Calculated properties

Crystal & Symmetry & Case & Functional & Remark & Result & experimental value \\
\hline
Cl1 Zr1 & R$\bar{3}$m & (0001) surface & r²SCAN+D4 & - & surface energy 0.1 J/m2 & - \\
Ba3Mo2O9 & R-3c & - & HSE06, on the structure from r²SCAN & - & electronic permittivity in HSE06 3.95 & - \\
delta-SrSiO$_3$ & - & - & AMSET (on r²SCAN's bands) & - & mobility of electrons in the photodiode 22.3 cm²/(V s); mobility of holes in the photodiode 1.2 cm²/(V s) & - \\
Sr4Cu2O7 & P21/c & - & strained cells' stresses (r²SCAN+U) & - & longitudinal modulus, as AMSET was given it 184 GPa & - \\
As1 Cu3 Te4 & I$\bar{4}$2m & - & DFT-r2SCAN & - & shear modulus 22 GPa; Young's modulus 58 GPa & - \\
SiC$_2$N$_6$H$_{12}$F$_6$ & C2/m & - & r²SCAN+D4 & - & density 1.78 g/cm³; energy above competing phases -1 meV/atom & - \\
Li1 Ru2 Si1 & Fm$\bar{3}$m & - & DFT-r2SCAN & - & shear modulus 103 GPa; Young's modulus 268 GPa & - \\
Ga1 La2 Te1 & Cmcm & - & r²SCAN+rVV10 & - & magnetic moment 0.0 μB/atom & - \\
double perovskite La$_2$MgGeO$_6$ & - & - & DFT-HSE06 & - & lattice thermal conductivity in its best direction at 300 K by the Boltzmann equation in HSE06 2.99 W/(m K) & - \\
Ni5 Y1 & P6/mmm & (11$\bar{2}$1) surface & DFT-r2SCAN & - & work function 4.2 eV & - \\
CrTi3S6 & R-3 & - & DFT-r2SCAN & - & magnetic moment 0.0 μB/atom & CrTi3S6 (phase not stated): saturation moment per atom = 0.073 μB (saturation moment, per intercalated metal atom) \\
Si2Te & Cmcm & - & Boltzmann equation in r²SCAN+rVV10 & without scattering by electrons & ratio of the lattice thermal conductivity in r2SCAN with dispersion forces at 300 K in the best direction to that in the worst 20.4; lattice thermal conductivity in its worst direction at 300 K by the Boltzmann equation in r2SCAN 1.25 W/(m K); mean lattice thermal conductivity at 300 K by the Boltzmann equation in r2SCAN 14.67 W/(m K) & - \\
Ag2 Cu2 O3 & I4$_1$/amd & - & r²SCAN+U & - & bulk modulus 125 GPa & - \\
O8 V2 W1 & Cm & - & HSE06 with independent particles, at long wavelengths & - & long-wave birefringence by independent particles on HSE06's bands 0.110; long-wave refractive index by independent particles on HSE06's bands 2.20 & - \\
olivine-type Cd$_2$GeO$_4$ & - & - & DFT-r2SCAN & - & lattice thermal conductivity in its best direction at 300 K by the Boltzmann equation in r2SCAN 4.82 W/(m K) & - \\
N2 Pb1 Sc3 & P6$_3$/mmc & - & the Boltzmann equation for a metal (r²SCAN, scaled by Ziman's formula, with PBEsol's spin-orbit correction) & - & phonon-limited resistivity at 77 K by Ziman's formula in r2SCAN, with any correction for spin-orbit coupling 1.61 μΩ cm & - \\
O3 Sb1 Tl1 & R$\bar{3}$ & - & optB86b-vdW & - & magnetic moment 0.0 μB/atom & - \\
CoCr$_2$O$_4$ spinel & - & - & DFT-HSE06 & - & free path beyond which half of the heat is carried at 300 K by the Boltzmann equation in HSE06 209.6 nm; share of the heat-carrying phonons' scattering that is by four-phonon collisions at 300 K by the Boltzmann equation in HSE06 3.2 % & - \\
Ge1 Os1 Sc1 & P$\bar{6}$2m & (10$\bar{1}$1) surface & DFT-r2SCAN & - & surface energy 2.0 J/m2 & - \\
Sc2Te & Pnma & - & DFT-r2SCAN & - & bulk modulus 73 GPa & - \\
Pd1 Tl1 Y1 & P$\bar{6}$2m & - & DFT-r2SCAN & - & formation energy -0.7 eV/atom & - \\
SiSe & Pmna & (010) surface & r²SCAN+rVV10 & - & surface energy 0.1 J/m2 & - \\
Cu1 In2 Se4 & I$\bar{4}$ & (103) surface & r²SCAN+rVV10 & perhaps lowered by a distortion & surface energy 0.5 J/m2 & - \\
Cu5 Y3 & Cmcm & (041) surface & DFT-r2SCAN & - & work function 3.1 eV & - \\
Cu4 Dy4 K2 S9 & C2/m & - & DFT-HSE06 & 4f levels left out & theoretical band gap 1.7 eV & - \\
LiAlSe2 & I-42d & - & Boltzmann equation in the hybrid HSE06 & - & share of the lattice thermal conductivity that is tunnelling between modes at 300 K by the Boltzmann equation in HSE06 1.00 %; ratio of the best direction's lattice thermal conductivity to the worst's at 300 K by the Boltzmann equation in HSE06 1.32; lattice thermal conductivity in its worst direction at 300 K by the Boltzmann equation in HSE06 10.96 W/(m K); mean width of the phonons, as a share of their frequency, at 300 K by the Boltzmann equation in HSE06 1.20 %; mean lattice thermal conductivity at 300 K by the Boltzmann equation in HSE06 12.12 W/(m K); mean lattice thermal conductivity in HSE06 at 300 K in grains of 20 nm 2.68 W/(m K) & - \\
Al6 B4 Cu2 O17 & Cm & - & Boltzmann equation in r²SCAN+U & without scattering by spins & ratio of the best direction's lattice thermal conductivity to the worst's at 300 K by the Boltzmann equation in r2SCAN+U 1.29; lattice thermal conductivity in its worst direction at 300 K by the Boltzmann equation in r2SCAN+U 3.59 W/(m K); mean lattice thermal conductivity in r2SCAN+U at 300 K 4.20 W/(m K) & - \\
Ca2 In1 N4 P1 & P2$_1$ & - & DFT-r2SCAN & - & volume 14 Å³/atom & - \\
Ag2 Ca1 Ga1 & Pnma & - & DFT-r2SCAN & - & volume 21 Å³/atom & - \\
ilmenite-type CuVO$_3$ & R$\bar{3}$ & - & DFT-HSE06 & - & formation energy -1.7 eV/atom & - \\
kappa-Al$_2$O$_3$ & - & - & DFT-r2SCAN & - & density 3.77 g/cm³; energy above competing phases 25 meV/atom; cohesive energy 6.42 eV/atom & density = 3.72 g/cm³ (κ); Al2O3 (phase not stated): cohesive energy = 734.05 kcal/mol (enthalpy of atomisation at 298.15 K) \\
ThH2I2 & R-3m & - & r²SCAN+D4 & - & volume 24 Å³/atom & - \\